DFT results

- ZrO₂:V,N (P21/c monoclinic) with 12.5% cation-site V and 6.25% anion-site N, σ = 0, single SQS configuration, Zr₂₈V₄O₆₀N₄: HSE06 on r²SCAN+rVV10 geometries (remark: not checked against measurements) calculated Eg (counting any defect levels) 3.67 eV
- B1-phase ZnO with Si occupying 2.08% of the cation sites and 2.08% of the cation sites vacant for charge compensation, σ = 0, single SQS configuration, Zn₄₆SiO₄₈: r²SCAN+rVV10 (remark: the same calculation in HSE06 missed its lab check) calculated Eg (counting any defect levels) 1.61 eV
- bilayer of α-In2Se3-type In2Te3 (fourfold side down) in AbBcA CbBaC stacking, bottom-up stacking notation, uppercase anions: rev-vdW-DF2 with spin-orbit coupling (remark: not checked against measurements; rough, as the gap is nearly or fully closed; a layer's own planes slip at some shifts, so it may keep its form only by symmetry; a negative gap means that bands overlap) calculated Eg 0.00 eV
- germanium-doped Hf₀.₇₅Zr₀.₂₅O₂, monoclinic P21/c polymorph, 3.12% cation-site doping, σ = 0, single SQS configuration, Hf₂₃Zr₈GeO₆₄: hybrid DFT (HSE06) (remark: not checked against measurements) calculated Eg (counting any defect levels) 5.44 eV
- parallel bilayer of CdI₂-type ZnCl₂ on HfS₂, strained to a common lattice, AbC AbC stacked, site letters run upward, cations lowercase and anions uppercase, layers constrained to equal in-plane lattice constants: rev-vdW-DF2 with spin-orbit coupling (remark: not checked against measurements) calculated Eg 1.01 eV
- tetragonal (P42/nmc) HfO₂ co-doped with La on 12.5% and Si on 6.25% of the cation sites, with compensating vacancies on 3.12% of the O sites, σ = 0, single SQS configuration, Hf₂₆La₄Si₂O₆₂: hybrid DFT (HSE06) (remark: not checked against measurements; the tetragonal cell is distorted, and is tetragonal only on average) calculated Eg (counting any defect levels) 5.88 eV
- Ruddlesden-Popper Sr4Ti3O10 with 1 Ba for Sr in 2 formula units, stress-free, space group Amm2: DFT (LDA) (remark: not checked against measurements) calculated Eg 1.82 eV
- cation-codoped polar orthorhombic HfO₂ containing Ba (3.12% of cation sites) and W (3.12% of cation sites), σ = 0, single SQS configuration, Hf₃₀BaWO₆₄: HSE06 on r²SCAN+rVV10 geometries (remark: not checked against measurements) calculated Eg (counting any defect levels) 3.56 eV
- polar orthorhombic (Pca21) ZrO₂ with 12.5% Ce on the cation sites, the dopants filling adjacent cation planes in turn, normal to the a axis, unstrained Zr₂₈Ce₄O₆₄ supercell: hybrid DFT (HSE06) (remark: not checked against measurements) calculated Eg (counting any defect levels) 3.98 eV
- P42/nmc tetragonal Hf₀.₇₅Zr₀.₂₅O₂, La on 6.25% of cation sites, compensating O vacancies on 1.56% of O sites, σ = 0, single SQS configuration, Hf₂₃Zr₇La₂O₆₃: DFT (r2SCAN) (remark: not checked against measurements; the tetragonal cell is distorted, and is tetragonal only on average) calculated Eg (counting any defect levels) 4.30 eV
- PtSSe-GaS heterobilayer in AbbA CbA stacking with PtSSe uppermost, its Se atoms at the interface, Pt in the middle and S outermost, site letters run upward, cations lowercase and anions uppercase, layers constrained to equal in-plane lattice constants: HSE06 on r²SCAN+rVV10 geometries (remark: not checked against measurements) calculated Eg 2.29 eV
- monoclinic P21/c Hf₀.₅Zr₀.₅O₂ co-doped with Ga (9.38%) and P (9.38%) on the cation sublattice, σ = 0, single SQS configuration, Hf₁₃Zr₁₃Ga₃P₃O₆₄: DFT (r2SCAN) (remark: not checked against measurements) calculated Eg (counting any defect levels) 4.03 eV
- h-BN-like bulk Al₀.₆₇Sc₀.₃₃N (layers kept flat) with 8.33% cation-site Si and 8.33% anion-site C substitution, σ = 0, single SQS configuration, Al₂₈Sc₁₆Si₄C₄N₄₄: DFT (r2SCAN) (remark: the same calculation in HSE06 missed its lab check) calculated Eg (counting any defect levels) 1.53 eV
- (Ga, P):HfO₂, antipolar orthorhombic Pbca, Ga/(all cations) = 9.38%, P/(all cations) = 9.38%, σ = 0, single SQS configuration, Hf₂₆Ga₃P₃O₆₄: HSE06 on r²SCAN+rVV10 geometries (remark: not checked against measurements) calculated Eg (counting any defect levels) 5.22 eV
- wurtzite GaN with In on 16.7% of the cation sites, (0001) film at +1% biaxial strain, one quasi-random Ga40In8N48 cell, uniform polarization reversal through the layered hexagonal structure: HSE06 on r²SCAN+rVV10 geometries calculated Eg (at the transition state) 2.66 eV
- the 180° domain wall on (010) in polar orthorhombic (Pca21) ZrO2, with the tetragonal pattern reversed and the polar layers in register, which is locally Pbca, at -3% biaxial strain across the polar axis: HSE06 on r²SCAN+rVV10 geometries (remark: not checked against measurements) calculated Eg (with the walls, on the supercell's k-mesh) 5.41 eV, valence band edge relative to the single-domain value 0.00 eV
- polar orthorhombic (Pca21) HfO2 with Mg on 6.25% of the cation sites and Nb on 12.5% of the cation sites, stress-free, one quasi-random Hf26Nb4Mg2O64 cell: HSE06 on r²SCAN+rVV10 geometries (remark: not checked against measurements) calculated Eg (counting any defect levels) 4.30 eV
- a bilayer of MoSiGeN4 (N-Ge-N-Mo-N-Si-N from the bottom) on MoSi2N4 in AbBcBbA BaAcAaB stacking, sites lettered from the bottom, anions in capitals, strained to a common lattice: rev-vdW-DF2 (remark: not checked against measurements) calculated Eg 0.91 eV
- an α-In2Se3-type monolayer of GaInS2Se (S-Ga-Se-In-S from the bottom), relaxed from a polar start, fourfold metal below and sixfold above: HSE06 on r²SCAN+rVV10 geometries (remark: not checked against measurements; another form is lower than the polar one) calculated Eg 1.30 eV
- bilayer of GaSe-type GaInS2 (S-In-Ga-S from the bottom) on GaSe in AbbA CbbC stacking, site letters run upward, cations lowercase and anions uppercase, layers constrained to equal in-plane lattice constants: DFT (LDA) (remark: not checked against measurements) calculated Eg 1.18 eV
- Al₀.₆₇Sc₀.₃₃N:Mg,Hf (4.17 and 4.17 cat%, respectively), layered hexagonal structure with the layers fixed flat, σ = 0, single SQS configuration, Al₂₈Sc₁₆Hf₂Mg₂N₄₈: HSE06 on r²SCAN+rVV10 geometries (remark: this method missed its lab check) calculated Eg (counting any defect levels) 2.55 eV
- monoclinic (P21/c) HfO2 with La on 6.25% of the cation sites and compensating vacancies on 1.56% of the O sites, clamped to the polar phase's (001) plane at +3% biaxial strain, in its own lowest orientation, one quasi-random Hf30La2O63 cell: HSE06 on r²SCAN+rVV10 geometries (remark: not checked against measurements) calculated Eg (counting any defect levels) 5.13 eV
- NaCl-type GaN with 8.33% Mg and 8.33% Sn substitution on the cation sublattice, σ = 0, single SQS configuration, Ga₄₀Mg₄Sn₄N₄₈: DFT (LDA) (remark: the same calculation in HSE06 missed its lab check) calculated Eg (counting any defect levels) 0.92 eV
- tetragonal (P42/nmc) ZrO2 with Mg on 3.12% of the cation sites, compensating vacancies on 1.56% of the O sites and uncompensated vacancies on 3.12% of the O sites, stress-free, one quasi-random Zr31MgO61 cell: DFT (PBEsol) (remark: not checked against measurements) calculated Eg (counting any defect levels) 0.77 eV
- single-layer SnS-type PbGeS₂ with upper Ge/S and lower Pb/S atoms, polar input structure, geometry optimized: r²SCAN+rVV10 (remark: not checked against measurements; another form is lower than the polar one) calculated Eg 1.54 eV
- wurtzite Al0.67Sc0.33N with Mg on 4.17% of the cation sites and Si on 4.17% of the cation sites, stress-free, one quasi-random Al28Sc16Si2Mg2N48 cell: HSE06 on r²SCAN+rVV10 geometries (remark: this method missed its lab check) calculated Eg (counting any defect levels) 4.36 eV
- polar orthorhombic (Pca21) Hf0.75Zr0.25O2 with Al on 12.5% of the cation sites and compensating vacancies on 3.12% of the O sites, stress-free, one quasi-random Hf21Zr7Al4O62 cell: DFT (LDA) (remark: not checked against measurements) calculated Eg (counting any defect levels) 3.79 eV
- magnesium- and hafnium-codoped wurtzite AlN, with 8.33% and 8.33% of cation sites occupied, respectively, (0001) layer under equibiaxial strain of +2%, one Al₄₀Mg₄Hf₄N₄₈ special quasi-random cell, domain-wall-free polarity inversion through the h-BN-like layered structure: HSE06 on r²SCAN+rVV10 geometries calculated Eg (at the transition state) 3.13 eV
- single-layer NbOBr₂ with the NbOI₂-type structure, +2% strain along the halogen-bridge axis with the chain axis fixed, relaxed starting from the polar phase: DFT (r2SCAN) (remark: not checked against measurements) calculated Eg 1.06 eV
- polar orthorhombic (Pca21) HfO2 with Ba on 6.25% of the cation sites and Nb on 12.5% of the cation sites, stress-free, one quasi-random Hf26Nb4Ba2O64 cell, uniform polarization reversal with oxygen crossing the cation planes, through Pbcm: HSE06 on r²SCAN+rVV10 geometries calculated Eg (at the transition state) 4.23 eV
- an NbOI2-type monolayer of TiOI2, relaxed from a polar start: r²SCAN+rVV10 (remark: not checked against measurements) calculated Eg 0.45 eV
- polar orthorhombic (Pca21) Hf0.5Zr0.5O2 with La on 12.5% of the cation sites and compensating vacancies on 3.12% of the O sites, (001) film at +2% biaxial strain, one quasi-random Hf14Zr14La4O62 cell, uniform polarization reversal with oxygen crossing the cation planes, through Pbcm: HSE06 on r²SCAN+rVV10 geometries (remark: the polar phase is strongly distorted; includes an atom's hop to another site) calculated Eg (at the transition state) 4.64 eV